Calculations on NdCo9Ga4(100) in I4/mcm, No. 140 with DFT (r2SCAN) yield a WF of 4.5 eV.
With r2SCAN+rVV10, we obtain for PbSi3(111) in P-4m2, No. 115 a WF of 3.9 eV.
Calculations on CsGaP(011) in Immm, No. 71 with r2SCAN+rVV10 yield a WF of 2.9 eV.
Calculations on TaW3(110) in Immm, No. 71 with DFT (r2SCAN) yield a WF of 4.4 eV.
With DFT (r2SCAN), we obtain for the (021) surface of LaGeBi in Cmcm a WF of 4.2 eV.
With DFT (r2SCAN), we obtain for Pd6CuZn2(201) in P42/mnm, No. 136 a WF of 4.8 eV.
With DFT (r2SCAN), we obtain for L10 TiRh(101) a WF of 4.3 eV.
With DFT (r2SCAN), we obtain for FeIr2(110) in Immm, No. 71 a WF of 5.3 eV.
With DFT (r2SCAN), we obtain for LaNi2Rh3(30-31) in P6/mmm, No. 191 (ISPIN = 1) a WF of 4.0 eV.
Calculations on Pd3Au13(010) in C2/m, No. 12 with DFT (r2SCAN) yield a WF of 5.2 eV.
When Be (P63/mmc) is measured, the work function is 5 eV (photoelectric effect). Calculations on Be(10-10) in P63/mmc, No. 194 with DFT (r2SCAN) yield a WF of 4.5 eV.
Calculations on the (510) surface of Zr3Ge in P42/n with DFT (r2SCAN) yield a WF of 3.5 eV.
With r2SCAN+rVV10, we obtain for TlHo3Te2(103) in Immm, No. 71 a WF of 3.6 eV.
Calculations on a (010)-oriented surface of MgNi2O3(O2) in Cmcm, No. 63 with DFT (r2SCAN) yield a WF of 4.8 eV.
Calculations on SmMn2Ge2(103) in I4/mmm, No. 139 with DFT (r2SCAN) yield a WF of 3.9 eV.
Calculations on ZrSb2(321) in Pnnm, No. 58 with DFT (r2SCAN) yield a WF of 4.2 eV.
Calculations on Sc5Si3(10-12) in P63/mcm, No. 193 with DFT (r2SCAN) yield a WF of 3.7 eV.
With DFT (r2SCAN), we obtain for BiIn2Te3(001) in Immm, No. 71 a WF of 4.5 eV.
Calculations on the (010) surface of Zr6ZnIn5 in Cmmm with DFT (r2SCAN) yield a WF of 4.0 eV.
Calculations on Fe3In(221) in Pm-3m, No. 221 with DFT (r2SCAN) yield a WF of 4.2 eV.
Calculations on ScTeSe4(20-1) in C2/m, No. 12 with r2SCAN+rVV10 yield a WF of 5.1 eV.
Calculations on the (150) surface of GeSbTe2Se in Cmc21 with r2SCAN+rVV10 yield a WF of 5.0 eV.
With DFT (r2SCAN), we obtain for Hf4N3(10-17) in R-3m, No. 166 a WF of 3.0 eV.
Calculations on Sc3RuC4(112) in Immm, No. 71 with r2SCAN+rVV10 yield a WF of 3.6 eV.